DFT results

We ran LAK on r2SCAN geometries on a Zn atom (neighbours O at 1.94, 1.99, 2.02 and 2.07 Å; H at 1.67 Å; nearest metal Ga at 2.91 Å; 1.67 Å from the defect) at interstitial H (charge 0; as H on metal; nearest metals Zn at 1.7 Å, Zn at 1.7 Å, Ga at 3.0 Å, Zn at 3.3 Å and In at 3.4 Å) in amorphous InGaZnO4 with a low mass density of 5.53 g cm⁻³ (remark: a learned potential made the glass; the structure isn't a minimum in HSE06; the isotropic part lacks core polarization; this form is never the stable one in HSE06) and found that its isotropic HFCC of ⁶⁷Zn is -7.4 MHz, its principal ⁶⁷Zn hyperfine coupling constant of smallest magnitude is -15.6 MHz, its ⁶⁷Zn hyperfine tensor eigenvalue of second-largest magnitude is 16.0 MHz and its ⁶⁷Zn HFC tensor principal value of greatest magnitude is -22.7 MHz.
When an ordered monolayer of the phosphonic acid C4H11O3P (R-PO(OH)2 → RPO3H* + H*, R = butyl, H* on a surface anion) on bare wurtzite ZnO(10-10) is calculated with rev-vdW-DF2 (remark: not checked against measurements; a small difference, which magnifies errors; at one density or more, a proton has passed between the heads, so the equation gives their average form), the incremental reaction energy per added molecule (2.98 → 3.98 nm⁻², negative if exothermic) is -2.0 eV.